Computed values

| Crystal | Symmetry | System | Method | Remark | Result | experiment |
|---|---|---|---|---|---|---|
| ordered Co<sub>2</sub>FeSi<sub>0.25</sub>Ge<sub>0.75</sub> | #221 | - | r2SCAN | doubtful | degree of spin polarisation around E<sub>F</sub> -13.50 % | - |
| IrInO4 | P2/c | neutral Ir vacancy, 24-atom cell | AM05 | - | density of states within about 0.4 eV of the Fermi energy 0.678 states/eV per atom | - |
| Y<sub>2</sub>ZnIn | #123 | (1 1 0) slab, film 10.1 angstroms in thickness | r2SCAN | - | avg. NN distance r<sub>NN</sub> 3.117 angstrom; film thickness (nucleus to nucleus) 7.810 angstrom; shortest interatomic distance 3.061 angstrom | - |
| C<sub>3</sub>Se<sub>2</sub>Cl<sub>4</sub> | #11 | neutral Cl antisite on the Se site, cell size N<sub>atoms</sub> = 36 | HSE06+D3(BJ) | - | calculated widest DOS gap near the Fermi level E<sub>F</sub> 1.350 eV; calculated HOMO-LUMO gap 1.043 eV; total spin moment m<sub>s</sub> of the cell 1 μB; max. atomic spin moment m<sub>s</sub> 0.211 μB | - |
| RhCo<sub>8</sub> | #139 | (1 0 0) slab, film 14.9 angstroms in thickness | PBEsol | - | γ<sub>surf</sub> 2.80 J/m^2 | - |
| RbFeSe2 | C2/c | P substituting for Se, 1 in 16 | HSE06 | - | calculated widest DOS gap near the Fermi level E<sub>F</sub> 0.964 eV; calculated HOMO-LUMO gap 0.964 eV; total spin moment m<sub>s</sub> of the cell 1 μB; max. atomic spin moment m<sub>s</sub> 3.738 μB | - |
| zinc-blende CdTe | F-43m | Si substituting for Te, 1 in 16 | WC | doubtful | total spin moment m<sub>s</sub> of the cell 0.171 μB; max. atomic spin moment m<sub>s</sub> 0.050 μB | - |
| Ti<sub>2</sub>PdCu<sub>2</sub>Zn<sub>2</sub> | #166 | neutral Zn antisite on the Pd site, 28-atom supercell, referenced to the pure elements | PBEsol | - | defect formation energy 0.72 eV | - |
| SrAl2Te4 | P4/nbm | Mg substituting for Al (site 2 of 2), 1 in 8 | vdW-DF | doubtful: it includes the strain energy of another functional's geometry | ΔE<sub>sub</sub> 0.25 eV | - |
| Co<sub>2</sub>GaGe | #225 | (1 1 0) slab, film 8.1 angstroms in thickness | PBEsol | - | γ<sub>surf</sub> 1.16 J/m^2 | - |
| Zr<sub>3</sub>Pd<sub>4</sub>Sb<sub>4</sub> | #121 | - | LDA | doubtful: it includes the strain energy of another functional's geometry | formation energy -0.74 eV per atom | - |
| SrTi<sub>2</sub>Nb<sub>2</sub>O<sub>6</sub> | #123 | neutral O-site vacancy (4-fold site), cell size N<sub>atoms</sub> = 33 | r2SCAN | - | mean outward relaxation of the nearest neighbours around the defect -0.063 angstrom; maximum atomic displacement in the host lattice 0.067 angstrom | - |
| 4H-AgI | - | - | HISS | - | m<sub>e</sub>* 0.26 m0 | AgI (phase not stated): electron mass 0.53 m_e (weighted average over directions) |
| Fe<sub>3</sub>Ir | #225 | - | r2SCAN | - | lattice parameter a 5.881 angstrom | - |
| SrV<sub>3</sub>O<sub>7</sub> | #59 | Fe incorporated on the vanadium sublattice (10-fold site), 1 of 12 replaced | HSE06 | - | ΔE<sub>sub</sub> 4.61 eV | - |
| BaMnP<sub>2</sub>Se<sub>8</sub> | #147 | - | Hartree-Fock | - | max. atomic spin moment m<sub>s</sub> 4.580 μB | - |